DFT results

a-Si$_4$O$_5$N$_2$, reaction Si-O + NH3 → Si-NH2 + H-O of one molecule with one Si-O bond, one representative site, d(Si–O) = 1.61 Å, ∠Si–O–Si = 149°, attacked Si bound to 3 O + 1 N, leaving O to 2 Si by transition-state theory on r2SCAN+rVV10 (remark: not checked against measurements; a learned potential made the glass; no tunnelling or back reaction) → decadic logarithm of the kinetic prefactor in s⁻¹ with the zero-point vibrational term at 25 °C 14.0, log10 rate coefficient (s⁻¹, molecule already at the bond, 400 °C) -4.9, decadic logarithm of the rate in s⁻¹, normalised per bond, with the dissolved molecules in equilibrium with 1 bar of gas at 400 °C -15.6, decadic logarithm of the kinetic prefactor in s⁻¹ with the zero-point vibrational term at 400 °C 13.3, log10 rate coefficient (s⁻¹, molecule already at the bond, 900 °C) 2.7, decadic logarithm of the rate in s⁻¹, normalised per bond, with the dissolved molecules in equilibrium with 1 bar of gas at 900 °C -6.7
a-SiCN:H (39 at.% H, Si$_{36}$N$_{22}$C$_{28}$H$_{54}$), reaction Si-C + H2O → Si-OH + H-C of one molecule with one Si-C bond, one typical scissile bond of 1.85 Å, first coordination shell of the attacked Si: 1 H, 1 N, 2 C, of the leaving C: 1 H, 3 Si at 106°, 110° and 116° from the bond by transition-state theory on r2SCAN+rVV10 (remark: not checked against measurements; the glass is a bond-switching model; no tunnelling or back reaction) → decadic logarithm of the kinetic prefactor in s⁻¹ with the zero-point vibrational term at 25 °C 14.2, log10 rate coefficient (s⁻¹, molecule already at the bond, 400 °C) -9.8, decadic logarithm of the rate in s⁻¹, normalised per bond, with the dissolved molecules in equilibrium with 1 bar of gas at 400 °C -12.4, decadic logarithm of the kinetic prefactor in s⁻¹ with the zero-point vibrational term at 400 °C 12.9, log10 rate coefficient (s⁻¹, molecule already at the bond, 900 °C) -0.6, decadic logarithm of the rate in s⁻¹, normalised per bond, with the dissolved molecules in equilibrium with 1 bar of gas at 900 °C -4.8
amorphous SiO2, reaction Si-O + HCl → Si-Cl + H-O of one molecule with one Si-O bond, at one 1.63 Å bond picked for a low product, with the attacked Si bonded to 4 O, and the leaving O to 2 Si at an angle of 143° to the bond by transition-state theory on r2SCAN+rVV10 (remark: not checked against measurements; a learned potential made the glass; no tunnelling or back reaction) → decadic logarithm of the kinetic prefactor in s⁻¹ with the zero-point vibrational term at 25 °C 12.1, log10 rate coefficient (s⁻¹, molecule already at the bond, 400 °C) 1.4, decadic logarithm of the rate in s⁻¹, normalised per bond, with the dissolved molecules in equilibrium with 1 bar of gas at 400 °C -1.9, decadic logarithm of the kinetic prefactor in s⁻¹ with the zero-point vibrational term at 400 °C 11.8, log10 rate coefficient (s⁻¹, molecule already at the bond, 900 °C) 5.7, decadic logarithm of the rate in s⁻¹, normalised per bond, with the dissolved molecules in equilibrium with 1 bar of gas at 900 °C 1.2
borophosphosilicate glass with a 3:2:14 molar ratio of boron to phosphorus to silicon (model composition Si$_{28}$B$_6$P$_4$O$_{75}$), reaction P-O + H2O → P-OH + H-O of one molecule with one P-O bond, single reaction site chosen for low E$_{product}$, 1.58 Å bond, first shell of attacked P: 4 O, of leaving O: 1 P and 1 Si, θ(P–O–Si) = 122° by transition-state theory on r2SCAN+rVV10 (remark: not checked against measurements; the glass is a bond-switching model; other bonds change too; no tunnelling or back reaction) → decadic logarithm of the kinetic prefactor in s⁻¹ with the zero-point vibrational term at 25 °C 13.1, log10 rate coefficient (s⁻¹, molecule already at the bond, 400 °C) -1.6, decadic logarithm of the rate in s⁻¹, normalised per bond, with the dissolved molecules in equilibrium with 1 bar of gas at 400 °C -4.3, decadic logarithm of the kinetic prefactor in s⁻¹ with the zero-point vibrational term at 400 °C 12.1, log10 rate coefficient (s⁻¹, molecule already at the bond, 900 °C) 3.9, decadic logarithm of the rate in s⁻¹, normalised per bond, with the dissolved molecules in equilibrium with 1 bar of gas at 900 °C -0.4
phosphosilicate glass (PSG) with P:Si = 1:8 (Si$_{32}$P$_4$O$_{74}$ model), reaction P-O + H2 → P-H + H-O of one molecule with one P-O bond, one representative site, d(P–O) = 1.59 Å, ∠P–O–P = 133°, attacked P bound to 4 O, leaving O to 2 P by transition-state theory on r2SCAN+rVV10 (remark: not checked against measurements; the glass is a bond-switching model; the highest of 2 saddles; the H passes by way of another atom; a higher saddle may lie on the way; no tunnelling or back reaction) → decadic logarithm of the kinetic prefactor in s⁻¹ with the zero-point vibrational term at 25 °C 10.9, log10 rate coefficient (s⁻¹, molecule already at the bond, 400 °C) -7.4, decadic logarithm of the rate in s⁻¹, normalised per bond, with the dissolved molecules in equilibrium with 1 bar of gas at 400 °C -11.7, decadic logarithm of the kinetic prefactor in s⁻¹ with the zero-point vibrational term at 400 °C 10.9, log10 rate coefficient (s⁻¹, molecule already at the bond, 900 °C) 0.2, decadic logarithm of the rate in s⁻¹, normalised per bond, with the dissolved molecules in equilibrium with 1 bar of gas at 900 °C -4.0
a-HfSiO$_4$, reaction Si-O + H2 → Si-H + H-O of one molecule with one Si-O bond, one representative site, d(Si–O) = 1.61 Å, ∠Si–O–Si = 136°, attacked Si bound to 4 O, leaving O to 2 Si by transition-state theory on r2SCAN+rVV10 (remark: not checked against measurements; a learned potential made the glass; the highest of 2 saddles; the attacked bond doesn't fully break; a higher saddle may lie on the way; no tunnelling or back reaction) → decadic logarithm of the kinetic prefactor in s⁻¹ with the zero-point vibrational term at 25 °C 11.0, decadic logarithm of the kinetic prefactor in s⁻¹ with the zero-point vibrational term at 400 °C 10.9, decadic logarithm of the kinetic prefactor in s⁻¹ with the zero-point vibrational term at 900 °C 10.8
low-k organosilicate glass (SiCOH) with a 2:3 CH3:Si ratio (Si$_{27}$C$_{18}$O$_{45}$H$_{54}$ supercell), reaction Si-CH3 + H2O → Si-OH + CH4 of one molecule with one Si-CH3 bond, single site chosen for a low-energy transition state: bond length 1.83 Å, Si under attack with 3 O and 1 C neighbors, departing C with 3 H and 1 Si neighbors and angles to the bond of 110°, 111° and 113° by transition-state theory on r2SCAN+rVV10 (remark: not checked against measurements; the glass is a bond-switching model; no tunnelling or back reaction) → decadic logarithm of the kinetic prefactor in s⁻¹ with the zero-point vibrational term at 25 °C 13.7, log10 rate coefficient (s⁻¹, molecule already at the bond, 400 °C) -2.2, decadic logarithm of the rate in s⁻¹, normalised per bond, with the dissolved molecules in equilibrium with 1 bar of gas at 400 °C -6.2, decadic logarithm of the kinetic prefactor in s⁻¹ with the zero-point vibrational term at 400 °C 12.5, log10 rate coefficient (s⁻¹, molecule already at the bond, 900 °C) 3.7, decadic logarithm of the rate in s⁻¹, normalised per bond, with the dissolved molecules in equilibrium with 1 bar of gas at 900 °C -1.3
H-free amorphous silicon oxycarbide with 9 at.% C (Si$_{42}$C$_{10}$O$_{64}$ model), reaction Si-C + H2O → Si-OH + H-C of one molecule with one Si-C bond, at one 1.98 Å bond picked for a low product, with the attacked Si bonded to 3 O and 1 C, and the leaving C to 4 Si at angles of 108°, 108° and 120° to the bond by transition-state theory on r2SCAN+rVV10 (remark: not checked against measurements; the glass is a bond-switching model; other bonds change too; the highest of 3 saddles; includes the molecule's move from another atom, where it may react more easily; rough, as the saddle's unstable mode wasn't resolved; a higher saddle may lie on the way; no tunnelling or back reaction) → decadic logarithm of the kinetic prefactor in s⁻¹ with the zero-point vibrational term at 25 °C 12.8, log10 rate coefficient (s⁻¹, molecule already at the bond, 400 °C) 2.9, decadic logarithm of the kinetic prefactor in s⁻¹ with the zero-point vibrational term at 400 °C 12.7, log10 rate coefficient (s⁻¹, molecule already at the bond, 900 °C) 7.0, decadic logarithm of the kinetic prefactor in s⁻¹ with the zero-point vibrational term at 900 °C 12.6
a-GeS$_2$, reaction Ge-S + H2O → Ge-OH + H-S of one molecule with one Ge-S bond, attack at Ge 3-fold coordinated by S, leaving S 2-fold coordinated by Ge with a 100° bond angle, one 2.14 Å bond chosen for low TS and product energies by transition-state theory on r2SCAN+rVV10 (remark: not checked against measurements; a learned potential made the glass; the attacked bond doesn't fully break; no tunnelling or back reaction) → decadic logarithm of the kinetic prefactor in s⁻¹ with the zero-point vibrational term at 900 °C 13.5
amorphous SiOCN with 11% H (modelled as Si40O40N18C10H14), reaction Si-C + H2O → Si-OH + H-C of one molecule with one Si-C bond, at one 1.86 Å bond picked as typical, with the attacked Si bonded to 2 O, 1 N and 1 C, and the leaving C to 2 H and 2 Si at angles of 109°, 110° and 112° to the bond by transition-state theory on r2SCAN+rVV10 (remark: not checked against measurements; the glass is a bond-switching model; no tunnelling or back reaction) → decadic logarithm of the kinetic prefactor in s⁻¹ with the zero-point vibrational term at 25 °C 13.9, log10 rate coefficient (s⁻¹, molecule already at the bond, 400 °C) -5.1, decadic logarithm of the rate in s⁻¹, normalised per bond, with the dissolved molecules in equilibrium with 1 bar of gas at 400 °C -6.8, decadic logarithm of the kinetic prefactor in s⁻¹ with the zero-point vibrational term at 400 °C 12.7, log10 rate coefficient (s⁻¹, molecule already at the bond, 900 °C) 2.1, decadic logarithm of the rate in s⁻¹, normalised per bond, with the dissolved molecules in equilibrium with 1 bar of gas at 900 °C -1.7
amorphous Si$_{30}$B$_8$O$_{72}$ (borosilicate glass, 4 B : 15 Si), reaction Si-O + HF → Si-F + H-O of one molecule with one Si-O bond, one representative site, d(Si–O) = 1.61 Å, ∠Si–O–Si = 148°, attacked Si bound to 4 O, leaving O to 2 Si by transition-state theory on r2SCAN+rVV10 (remark: not checked against measurements; the glass is a bond-switching model; no tunnelling or back reaction) → decadic logarithm of the kinetic prefactor in s⁻¹ with the zero-point vibrational term at 25 °C 12.6, log10 rate coefficient (s⁻¹, molecule already at the bond, 400 °C) 1.6, decadic logarithm of the rate in s⁻¹, normalised per bond, with the dissolved molecules in equilibrium with 1 bar of gas at 400 °C -1.8, decadic logarithm of the kinetic prefactor in s⁻¹ with the zero-point vibrational term at 400 °C 11.9, log10 rate coefficient (s⁻¹, molecule already at the bond, 900 °C) 5.8, decadic logarithm of the rate in s⁻¹, normalised per bond, with the dissolved molecules in equilibrium with 1 bar of gas at 900 °C 1.3
amorphous SiO2 with one OH group to six Si (modelled as Si36O75H6), reaction Si-OH + HF → Si-F + H2O of one molecule with one Si-OH bond, at one 1.6 Å bond picked for a low product, with the attacked Si bonded to 4 O, and the leaving O to 1 H and 1 Si at an angle of 118° to the bond by transition-state theory on r2SCAN+rVV10 (remark: not checked against measurements; the glass is a bond-switching model; the highest of 2 saddles; no tunnelling or back reaction) → decadic logarithm of the kinetic prefactor in s⁻¹ with the zero-point vibrational term at 900 °C 11.8
organosilicate glass (SiCOH) with CH3/Si = 1/3 (Si$_{30}$C$_{10}$O$_{55}$H$_{30}$ model), reaction Si-CH3 + NH3 → Si-NH2 + CH4 of one molecule with one Si-CH3 bond, one representative site, d(Si–C) = 1.83 Å, attacked Si bound to 3 O + 1 C, leaving C to 3 H + 1 Si, ∠Si–C–X = 110°, 111°, 111° by transition-state theory on r2SCAN+rVV10 (remark: not checked against measurements; the glass is a bond-switching model; no tunnelling or back reaction) → decadic logarithm of the kinetic prefactor in s⁻¹ with the zero-point vibrational term at 25 °C 12.7, log10 rate coefficient (s⁻¹, molecule already at the bond, 400 °C) -7.0, decadic logarithm of the rate in s⁻¹, normalised per bond, with the dissolved molecules in equilibrium with 1 bar of gas at 400 °C -10.0, decadic logarithm of the kinetic prefactor in s⁻¹ with the zero-point vibrational term at 400 °C 11.5, log10 rate coefficient (s⁻¹, molecule already at the bond, 900 °C) 0.5, decadic logarithm of the rate in s⁻¹, normalised per bond, with the dissolved molecules in equilibrium with 1 bar of gas at 900 °C -3.3
amorphous carbon-doped silicon oxide (SiCOH) with a methyl/Si molar ratio of unity (represented by Si$_{22}$C$_{22}$O$_{33}$H$_{66}$), reaction Si-O + H2 → Si-H + H-O of one molecule with one Si-O bond, for one 1.64 Å Si–O bond selected for low transition-state energy, attacked Si coordinated by 2 O and 2 C, leaving O by 2 Si, Si–O–Si angle 137° by transition-state theory on r2SCAN+rVV10 (remark: not checked against measurements; the glass is a bond-switching model; no tunnelling or back reaction) → decadic logarithm of the kinetic prefactor in s⁻¹ with the zero-point vibrational term at 900 °C 10.6
amorphous SrTiO3, reaction Ti-O + H2O → Ti-OH + H-O of one molecule with one Ti-O bond, at one 1.78 Å bond picked as typical, with the attacked Ti bonded to 4 O, and the leaving O to 1 Ti and 3 Sr at angles of 99°, 108° and 133° to the bond by transition-state theory on r2SCAN+rVV10 (remark: not checked against measurements; a learned potential made the glass; other bonds change too; includes the molecule's move from another atom, where it may react more easily; the attacked bond doesn't fully break; no tunnelling or back reaction) → decadic logarithm of the kinetic prefactor in s⁻¹ with the zero-point vibrational term at 25 °C 13.8, decadic logarithm of the kinetic prefactor in s⁻¹ with the zero-point vibrational term at 400 °C 13.4, decadic logarithm of the kinetic prefactor in s⁻¹ with the zero-point vibrational term at 900 °C 13.3
amorphous SiBCN with 8% H (modelled as Si28B24N54C8H10), reaction B-N + NH3 → B-NH2 + H-N of one molecule with one B-N bond, at one 1.51 Å bond picked for a low product, with the attacked B bonded to 3 N, and the leaving N to 1 B and 2 Si at angles of 96° and 105° to the bond by transition-state theory on r2SCAN+rVV10 (remark: not checked against measurements; the glass is a bond-switching model; other bonds change too; the search may have missed a lower form; no tunnelling or back reaction) → decadic logarithm of the kinetic prefactor in s⁻¹ with the zero-point vibrational term at 25 °C 11.4, decadic logarithm of the kinetic prefactor in s⁻¹ with the zero-point vibrational term at 400 °C 10.8, decadic logarithm of the kinetic prefactor in s⁻¹ with the zero-point vibrational term at 900 °C 10.5